Compound	Symmetry	System	Method	Remark	Result
SrCaPt2Ge2Si4	No. 38	-	HISS	-	atomic volume 18.5 Å^3/atom
cadmium aluminum sulfide (CdAl2S4)	No. 166	-	r2SCAN+D3(BJ)	-	lowest zone-center optical phonon frequency (negative if imaginary) 55.95 cm-1
LaLuV2O8	No. 119	-	r2SCAN	doubtful	hole effective mass (harmonic mean over directions) 1.641 m_0
Si5C2Ge3	No. 160	-	MACE-MPA-0 (machine-learned potential)	-	formation enthalpy 0.31 eV/atom
ScGeTe3	P-31m	-	rVV10	-	atomic volume 31.8 Å^3/atom
CsCaBr3	P4/mbm	-	G0W0+BSE	-	n_BSE(589 nm) 1.786
Sc4P3S	No. 65	-	r2SCAN	without LO-TO splitting	highest-frequency Γ mode without LO–TO splitting 350 cm-1
Ba6MgZnSe8	No. 155	-	PBEsol	without LO-TO splitting	highest-frequency Γ mode without LO–TO splitting 366 cm-1
ScAg3As2O8	No. 12	uniaxial [010] strain of +3%	r2SCAN+D3(BJ)-ATM+SOC	-	total energy per atom referenced to zero strain 4.500 meV atom⁻¹; stress along the uniaxial loading direction (positive for tension) 3.633 GPa
Au2CrO2	P-3m1	-0.5% biaxial strain in the (0001) plane	WC	doubtful	average DOS within approximately ±0.2 eV of the Fermi level 0.486 states/eV per atom
Hf2W3	No. 166	fixed Ti2W3 cell	PET-OMAD-S (machine-learned potential)	-	lowest zone-center optical phonon frequency (negative if imaginary) 136.6 cm-1
Ti2InAl	No. 123	-	r2SCAN	-	theoretical band gap 0.00 eV
Y2CoCuC	No. 123	-	rSCAN	-	average DOS within approximately ±0.2 eV of the Fermi level 0.360 states/eV per atom
Pb2BO3Br	No. 150	-	PBEsol	-	Debye temperature derived from elastic moduli 186.8 K
TiV2Ga4	I4/mmm	-	SevenNet-l3i5 (machine-learned potential)	without LO-TO splitting	highest-frequency Γ mode without LO–TO splitting 360 cm-1
LaZrPd2Sb2	No. 164	-	HSE06	-	lowest zone-center optical phonon frequency (negative if imaginary) 56.99 cm-1